Compound & System & Method & Remark & Co 2p3/2 BE (vs. E$_F$, one-point calibration to experiment) [eV] \\
\hline
clean Co(0001) surface & surface Co atom (bonded to 9 Co, and to Cl of the adsorbate; level with the adsorbate-free surface's top heavy atom; one of 8 alike) beside reacted InCl3 (split into In (on Co) and 3 × Cl (on Co)), at a coverage of 1.19/nm² & RPBE ΔSCF on r2SCAN+rVV10 geometries & its lab check passed, but had no case like this; its calibration, in a metal, may not carry over; other products may be lower; about the mean of a spin-split line & 778.08 \\